crystal, system, functional, remark, ΔE_form (ref. CH4(g) and H2(g)) [eV], ΔE_ads relative to the clean surface (positive = weaker adsorption) [eV]
CH2 adsorbed on Mo(110) precovered with 8.9 Cl per nm², 1.12 nm² cell, r2SCAN+rVV10//rev-vdW-DF2, "the same calculation in rev-vdW-DF2 missed its lab check on clean surfaces; the layer rearranges into a higher form than its reference, and a lower one may exist", 1.15, 0.96
"C(ads) on RuAl(100) (Al termination, CO precoverage 11.2 nm⁻²)", slab area 1.07 × 10⁻¹⁴ cm² per cell, rev-vdW-DF2, this method missed its lab check on clean surfaces; an adsorbed state may be short-lived, 3.21, 0.68